Computed values

Ba$_3$CuIn$_2$ [#15] by r²SCAN => density of states at the Fermi level 0.75 per eV per atom
Sc3ZrO6 [P21/m] by r²SCAN => density of states at the Fermi level 0.061 per eV per atom
Y$_2$Pt$_4$In$_3$Ge [#115] by r²SCAN => density of states at the Fermi level 0.30 per eV per atom
Sc2Ti4Zn3N3 [C2/c] by r²SCAN => density of states at the Fermi level 0.34 per eV per atom
La$_3$RhIr [#12] by r²SCAN => density of states at the Fermi level 0.62 per eV per atom
Ca3Ni2Ge2 [Pbcm] by r²SCAN => density of states at the Fermi level 0.36 per eV per atom
Tm$_2$FeC$_4$ [#72] by r²SCAN => density of states at the Fermi level 0.020 per eV per atom
ScTiNiCu [#216] by r²SCAN => density of states at the Fermi level 0.91 per eV per atom
Fe$_5$Ir$_4$ [#139] by r²SCAN => density of states at the Fermi level 0.76 per eV per atom
Ni$_2$PdCu [#123] by r²SCAN => density of states at the Fermi level 0.74 per eV per atom
Pd$_3$Pt$_3$Sn$_2$ [#47] by r²SCAN => density of states at the Fermi level 0.22 per eV per atom
Sc2SbTe [R3m] by r2SCAN+rVV10 => density of states at the Fermi level 0.76 per eV per atom
Sr$_2$ZrPd$_3$As$_4$ [#115] by r²SCAN => density of states at the Fermi level 0.35 per eV per atom
Ba2AuP2 [C2/m] by r2SCAN+rVV10 => density of states at the Fermi level 0.034 per eV per atom
Fe2Pt3Ag [P4/mmm] by r²SCAN => density of states at the Fermi level 0.66 per eV per atom
In2Rh2O7 [Fd-3m] by r²SCAN => density of states at the Fermi level 0.38 per eV per atom
MgRh$_5$Al$_4$ [#123] by r²SCAN => density of states at the Fermi level 0.15 per eV per atom
C15b ZrCu$_5$ by r²SCAN => density of states at the Fermi level 0.63 per eV per atom
NbMn$_3$ [#166] by r²SCAN => density of states at the Fermi level 0.71 per eV per atom
MgRh$_2$Sn [#123] by r²SCAN => density of states at the Fermi level 0.26 per eV per atom
Co2HoB2 [I4/mmm, tetragonal] by r²SCAN => density of states at the Fermi level 0.29 per eV per atom
CaMg$_4$Pd [#51] by r²SCAN => density of states at the Fermi level 0.48 per eV per atom
Ba2Pd6GaBi [C2/m] by r²SCAN => density of states at the Fermi level 0.46 per eV per atom
LuPtGe [#62] by r²SCAN => density of states at the Fermi level 0.34 per eV per atom
ZrMnPt6 [P4/mmm] by r²SCAN => density of states at the Fermi level 0.68 per eV per atom
Sc3HfZn4 [P4/mmm] by r²SCAN => density of states at the Fermi level 0.79 per eV per atom
Y3Cu2Al7 [R-3m] by r²SCAN => density of states at the Fermi level 0.40 per eV per atom
Ti5Ir4Cu [P4/mmm] by r²SCAN => density of states at the Fermi level 0.99 per eV per atom
La$_2$MgIn$_8$ [#123] by r²SCAN => density of states at the Fermi level 0.42 per eV per atom
MnFeRh$_6$ [#123] by r²SCAN => density of states at the Fermi level 0.88 per eV per atom
La2PdCu3Zn4 [P-4m2] by r²SCAN => density of states at the Fermi level 0.63 per eV per atom
Cu15Si4-type Li$_{15}$Ge$_4$ by r²SCAN => density of states at the Fermi level 0.33 per eV per atom